## K6AlTe4Cl (P63mc)
r2SCAN+rVV10 results
barycentre of the filled part of the Te 5p band referenced to the valence band edge Ev: -0.83 eV
Cl 3p electron count per atom (filled states): 5.8
barycentre of the filled part of the Cl 3p band referenced to the valence band edge Ev: -2.58 eV

## cubic Er3Au3Sb4 (I-43d)
r²SCAN results
shear modulus μ: 43.5 GPa
modulus of elasticity: 112 GPa
ν: 0.29
crystal density: 11 g/cm^3
hydrostatic bulk modulus: 89.9 GPa
universal anisotropic index: 0.00